ScPt₅In₂ (I4/mmm, #139) by r2SCAN meta-GGA -> formation energy -0.8 eV/atom
V₃Cr₄Si (Pmmm, #47) by DFT (PBEsol) -> formation energy -0.2 eV/atom
Cs3RhCl6 (R-3) by DFT (PBEsol) -> formation energy -1.5 eV/atom
Nb₆Mo₅Co (Immm, #71) by r2SCAN meta-GGA -> formation energy -0.1 eV/atom
La₅Ga₃ (P6₃/mcm, #193) by DFT (PBEsol) (remark: doubtful: it relaxed to a cell whose proportions differ from the given one's by over 8%) -> formation energy -0.4 eV/atom
Rh2CoPb (I4/mmm) by SevenNet-l3i5 (machine-learned potential) -> formation energy 0.1 eV/atom
Pd₄AgAu₂ (C2/c, #15) by SCAN+rVV10 (remark: doubtful: it includes the strain energy of another functional's geometry) -> formation energy -0.1 eV/atom
MoSn2S5Se (Cm) by vdW-DF-cx (remark: doubtful: it includes the strain energy of another functional's geometry) -> formation energy -0.6 eV/atom
KHg₄Bi₃ (P4/mmm, #123) by HSE06 hybrid DFT (remark: doubtful: it includes the strain energy of another functional's geometry) -> formation energy -0.1 eV/atom
Hg6S4SeTe (Cm) by r2SCAN meta-GGA -> formation energy -0.2 eV/atom
V6CSb (R-3) by r2SCAN meta-GGA -> formation energy -0.2 eV/atom
IrNi₃Ag₄ (R3m, #160) by r2SCAN meta-GGA (remark: doubtful) -> formation energy 0.3 eV/atom
LaPd₂Ga (P6₃/mmc, #194) by BLYP -> formation energy -0.9 eV/atom
Co₂PtNi₂Al₅ (Amm2, #38) by PET-OMat-S (machine-learned potential) -> formation energy -0.7 eV/atom
Sr₂RhNiSi₂ (P4̄m2, #115) by DFT (PBEsol) -> formation energy -0.6 eV/atom
Pb₄ZnS₃Se₂ (I4mm, #107) by PET-OMat-S (machine-learned potential) -> formation energy -0.5 eV/atom
C₂H₆IAs (Pbca, #61) by r²SCAN+D3(BJ) -> formation energy -0.2 eV/atom
NbAsO₅ (P4/nmm, #129) by MS1 -> formation energy -2.0 eV/atom
MgTaRh2 (P4/mmm) by HSE06 hybrid DFT (remark: doubtful: it relaxed to a cell whose proportions differ from the given one's by over 8%) -> formation energy -0.7 eV/atom
Pd₃Pt₃Ge₈ (P2/m, #10), P2/m atomic arrangement with 100% mixed pairs by TM (remark: doubtful: it includes the strain energy of another functional's geometry) -> formation energy -0.3 eV/atom
LiFeS2 (I41/amd) by DFT (PBEsol) -> formation energy -0.7 eV/atom
V2Al (I4/mcm) by r2SCAN meta-GGA (remark: doubtful) -> formation energy 0.0 eV/atom
SrAu₃Pb (P4/nmm, #129) by r²SCAN+rVV10+SOC (remark: doubtful: it includes the strain energy of another functional's geometry) -> formation energy -0.4 eV/atom
Sc₂Bi₂TeSe (P4mm, #99) by HSE06 hybrid DFT -> formation energy -0.9 eV/atom